Formula; System; Functional; Remark; Quadrupole coupling C_Q of ¹⁷O [MHz]
InGaZnO₄ in a low-density amorphous state at 4.75 g/cm³; "O atom (bonded to 1 In, 1 Ga and 1 Zn; 2.42 Å from the defect) at an O vacancy holding two H (charge +2; as one H on metal and a hydroxyl; the missing O was bonded to 2 In, 1 Ga and 1 Zn; nearest metals Zn at 2.0 Å, Ga at 2.1 Å, In at 2.6 Å, In at 2.7 Å and Ga at 3.3 Å)"; LAK on r²SCAN geometries; "such values missed their lab check; a learned potential made the glass"; 4.35